Calculated properties

| Compound | Symmetry | System | Functional | Result |
|---|---|---|---|---|
| TiIr2 | Cmmm, no. 65 | - | r²SCAN | Debye characteristic temperature from elastic data 398.5 K |
| C4HClN2S2 | P21/c, no. 14 | at a pressure of 0.5 GPa | HSE06+D3(BJ) | theoretical band-gap energy 2.37 eV |